CaY2Co4Ga2 (space group C2/m) by r2SCAN meta-GGA → magnetisation μ0M 0.36 T, degree of spin polarisation at the Fermi energy 47 %
Ca3 Hg1 (space group No. 62) by r2SCAN meta-GGA → magnetic moment on the mercury atom -0.11 μB
Au7 Ca2 Zn1 (space group No. 115) by r2SCAN meta-GGA → spectral width of the hyperbolic regime 0.00 eV, absorptive part ε2 of the interband dielectric function averaged from 800 to 2500 nm 32
Ca2 Ga3 Pd4 Si1 (space group No. 115) by r2SCAN meta-GGA → minimum palladium–gallium bond distance d_min 2.49 angstrom, minimum palladium–silicon bond distance d_min 2.49 angstrom, minimum calcium–palladium bond distance d_min 3.22 angstrom
La4 Mn1 O13 Si3 (space group No. 173) by r2SCAN+U → minimum silicon–oxygen bond distance d_min 1.62 angstrom, minimum manganese–oxygen bond distance d_min 2.24 angstrom, minimum lanthanum–oxygen bond distance d_min 2.32 angstrom
C1 Ni1 Pd1 Sc2 (space group No. 123) by r2SCAN meta-GGA → EFG tensor eigenvalue Vzz for Sc -7.88 ×10²¹ V/m², (Vxx − Vyy)/Vzz at the Sc site 0.08, magnitude of the Sc quadrupole coupling constant 41.9 MHz, highest-frequency Sc NQR line 8.98 MHz, EFG tensor eigenvalue Vzz for Ni -6.70 ×10²¹ V/m², (Vxx − Vyy)/Vzz at the Ni site 0.00
Fe3 Ru1 Zr2 (space group No. 194) by r2SCAN meta-GGA → logarithmic derivative of the magnetic moment with respect to volume 1.36, incompressibility K 152 GPa
Ba1 Ga1 Mg1 Pt2 (space group No. 119) by r2SCAN meta-GGA → N_5d(EF) of Ba in states/(eV·Ba atom) 0.49, N_5d(EF) of Pt in states/(eV·Pt atom) 0.24, N_4s(EF) of Ga in states/(eV·Ga atom) 0.079, N_4p(EF) of Ga in states/(eV·Ga atom) 0.64
Ca3 Na2 Pu1 S6 (space group No. 12) by r2SCAN meta-GGA → electron m* at 9° relative to the a–b plane normal 3.7 m₀, electron effective mass along the b axis 23 m₀, me* (9° from [100]) 25 m₀
Sr3Pd4Sn2As2 (space group P-3m1) by r2SCAN meta-GGA → wavelength at the reflectance minimum 530 nm, reflectivity at the dip wavelength 38 %
CsC2O2 (space group C2/m) by HSE06 hybrid DFT → calculated VBM–CBM gap 4.2 eV
Al1 Cu2 Hf2 In1 Pd2 (space group No. 115) by r2SCAN meta-GGA (remark: metallic, and in good metals electrons carry most of the heat) → K/G 3.34, longitudinal wave velocity 4.46 km/s, transverse acoustic velocity 2.06 km/s, mean sound velocity vm 2.32 km/s, TD 274 K, κph,min 0.75 W m-1 K-1
Cu2 Fe1 Pd2 (space group No. 12) by r2SCAN meta-GGA → EFG tensor eigenvalue Vzz for Fe 2.61 ×10²¹ V/m², (Vxx − Vyy)/Vzz at the Fe site 0.38, EFG tensor eigenvalue Vzz for Pd -3.42 ×10²¹ V/m², (Vxx − Vyy)/Vzz at the Pd site 0.36, magnitude of the Pd quadrupole coupling constant 54.5 MHz, highest-frequency Pd NQR line 16.0 MHz
Ga1 In8 La2 (space group No. 123) by r2SCAN meta-GGA → ⟨q_Bader⟩(La) 1.25 e, ⟨q_Bader⟩(In) -0.28 e, ⟨q_Bader⟩(Ga) -0.29 e
Pb1 Se1 (space group No. 186) by HSE06+SOC → electron effective mass along the lightest direction 0.14 m₀, electron effective mass along the heaviest direction 0.21 m₀, electron DOS mass mde 0.53 m₀, effective DOS Nc (T = 300 K) 9.7e+18 cm⁻³, hole effective mass 0.071 m₀, smallest eigenvalue of the hole effective mass tensor 0.061 m₀; vs observed: Pb1 Se1 (Fm-3m): electron mass 0.3 m_e (density-of-states), hole mass 0.34 m_e (weighted average)
As1 Ca1 Co2 Ge1 (space group No. 107) by r2SCAN meta-GGA (remark: With all its spins parallel, the crystal lies 10 meV per spin above this order in r2SCAN, which is far less than in the model. So its spins don't follow the model, and none of these values can be relied on) → average spin moment ms per Co site including the moments it induces 0.74 μB
C14H14CdO8 (space group No. 2) by r2SCAN+rVV10 → elastic modulus c24 -7.6 GPa, elastic modulus c25 1.3 GPa, elastic modulus c26 -1.1 GPa, elastic modulus c34 -25.8 GPa, elastic modulus c35 1.8 GPa, elastic modulus c36 -1.1 GPa
Ag1 Mn1 O8 S2 (space group No. 12) by r2SCAN+U → calculated smallest direct gap 0.49 eV
IrPt3B2 (space group C2/m), 193Ir Mössbauer spectrum by r2SCAN meta-GGA → isomer shift at Ir nuclei with respect to a metallic Ir absorber -0.04 mm/s
Ba1 P4 Pd2 (space group No. 139) by r2SCAN meta-GGA → elastic modulus c11 145 GPa, elastic modulus c12 74.3 GPa, elastic modulus c13 73.1 GPa, elastic modulus c33 138 GPa, elastic modulus c44 44.3 GPa, elastic modulus c66 27.0 GPa
cubic CsPbBr3 (space group No. 221) by r2SCAN+rVV10 → CBM effective mass 0.27 m₀
Sc3Ir7P4 (space group C2/m) by r2SCAN meta-GGA → unscreened Drude plasma frequency ħω_p 2.72 eV, lowest of the three principal unscreened plasma energies 2.02 eV, lowest plasmon frequency 23.10 eV, αs (opaque sample) 49 %, visible light transmittance of a 10 nm film 21 %, spectral width of the hyperbolic regime 0.00 eV
Bi1 C1 Ti3 (space group No. 63) by r2SCAN meta-GGA → L* (CIELAB colour) 73, a* (CIELAB colour) 2, b* 2, colour coordinate C* (CIELAB) 3
La7PN5 (space group Cmcm) by HSE06 hybrid DFT → calculated VBM–CBM gap 0.0 eV